DFT results

## La3IrGa in C2/m
r2SCAN meta-GGA results
atomic volume: 29.4 Å^3/atom

## anti-ThCr2Si2-type Dy2BiO2
r2SCAN meta-GGA results
d_NN(Dy–O): 2.22 Å
d_NN(Dy–Bi): 3.54 Å

## LiUO2(PO4) in P-1
HSE06 hybrid DFT results
calculated VBM–CBM gap: 4.23 eV

## DyMoB4 in Pbam
r2SCAN meta-GGA results
remark: 4f levels left out
linear pressure coefficient of E_g: -4.8 meV/GPa
calculated change in band gap per unit volumetric strain: 1.07 eV
calculated direct-gap volume deformation potential a_V: 0.65 eV
bulk modulus under hydrostatic loading: 224 GPa

## Ba2ZnGa4Al3 in P-4m2
r2SCAN meta-GGA results
electric field gradient (EFG) V_zz at barium nuclei: 3.60 ×10²¹ V/m²
quadrupole asymmetry parameter for barium: 0.49
abs(C_Q) for Ba: 20.5 MHz
highest-frequency Ba NQR line: 10.7 MHz
electric field gradient (EFG) V_zz at zinc nuclei: -2.80 ×10²¹ V/m²
quadrupole asymmetry parameter for zinc: 0.00

## Na2AcPuO6 in P21/c
r2SCAN meta-GGA results
ΔE to next VB (same spin): 0.00 eV

## CaNiOs2O8 in Cmmm
r²SCAN+U results
maximum ρλ over the transport axes: 176 ×10⁻¹⁶ Ω m²

## Y4SnGeN2 in P-6m2
r2SCAN meta-GGA results
occupation n_4d per Y atom: 1.8
mean energy of the filled yttrium 4d states measured from the Fermi level: -2.66 eV
occupation n_5s per Sn atom: 1.5
mean energy of the filled tin 5s states measured from the Fermi level: -7.27 eV
occupation n_5p per Sn atom: 2.8
mean energy of the filled tin 5p states measured from the Fermi level: -2.27 eV

## Li3TbSc2Se6 in C2/m
r2SCAN meta-GGA results
electron effective mass along b: 0.50 m₀
electron effective mass at 8° from the a axis: 0.54 m₀
electron effective mass at 8° from c*: 0.77 m₀

## YSc5Pd6 in Cmmm
r2SCAN meta-GGA results
ε_2^inter(0.5 eV): 12
ε_2^inter(0.75 eV): 6.9
ε_2^inter(1 eV): 14
ε_2^inter(1.25 eV): 15
ε_2^inter(1.5 eV): 8.2
ε_2^inter(2 eV): 5.3

## Sc2Te3 in C2/m
r²SCAN+rVV10 results
linear pressure coefficient of E_g: -91.8 meV/GPa
calculated change in band gap per unit volumetric strain: 3.91 eV
calculated direct-gap volume deformation potential a_V: 1.80 eV
bulk modulus under hydrostatic loading: 42.5 GPa

## C31H26N2O4S2 in P1
r2SCAN meta-GGA results
r2SCAN band gap without spin-orbit coupling: 1.04 eV

## C11H9NO4 in P-1
r²SCAN+rVV10 results
average Bader charge of C: 0.37 e
average Bader charge of H: 0.25 e
average Bader charge of O: -1.25 e
average Bader charge of N: -1.36 e

## AcWO4 in C2/c
r²SCAN+U results
m_e* (DOS): 1.5 m₀
effective DOS N_c (T = 300 K): 4.8e+19 cm⁻³
E(next same-spin CB) − E(lowest CB): 0.84 eV
hole effective mass: 7.1 m₀
m*_DOS,h: 16 m₀
hole effective density of states (Nv) at 300 K: 1.7e+21 cm⁻³

## Zn4MnO5 in P3m1
r²SCAN+U results
basal-plane hole effective mass: 7.2 m₀

## ZrSeS in Pmn21
r²SCAN+rVV10 results
atomic volume: 24.8 Å^3/atom

## BaInF5 in Pmc21
r2SCAN meta-GGA results
average Bader volume of Ba: 23.1 Å^3
average Bader volume of In: 10.7 Å^3
average Bader volume of F: 13.5 Å^3

## AgAu6Sn2 in C2/m
r2SCAN meta-GGA results
occupation n_4d per Ag atom: 9.8
mean energy of the filled silver 4d states measured from the Fermi level: -4.89 eV
occupation n_5d per Au atom: 9.7
mean energy of the filled gold 5d states measured from the Fermi level: -4.51 eV
occupation n_5s per Sn atom: 1.8
mean energy of the filled tin 5s states measured from the Fermi level: -7.10 eV

## Cs2TlCrF6 in Fm-3m
r²SCAN+U results
average electron effective mass: 9.50 m₀

## SrPd12B6 in R-3m
r2SCAN meta-GGA results
color coordinate L*: 77
color coordinate a*: -1
CIE b*: 2
CIELAB chroma C*: 3

## Tl2CuVCl6 in P-3m1
HSE06 hybrid DFT results
calculated VBM–CBM gap: 1.68 eV

## CaBi2O6 in P42/mnm
r2SCAN meta-GGA results
abs(C_Q) for Bi: 104 MHz
highest-frequency Bi NQR line: 16.6 MHz

## Li6AtBr5 in C2/m
r2SCAN meta-GGA results
atomic volume: 22.3 Å^3/atom

## Tl2NbI4Br2 in C2/m
r²SCAN+rVV10 shifted to the HSE06 gap results
calculated optical absorption onset relative to E_g: 0.34 eV
optical absorption edge at 10 μm⁻¹ (direct transitions only): 2.63 eV
absorption coefficient at 589 nm from direct transitions: 0.69 per μm
maximum theoretical PV efficiency for a 0.5-micrometer-thick absorber (direct absorption only): 12.3 %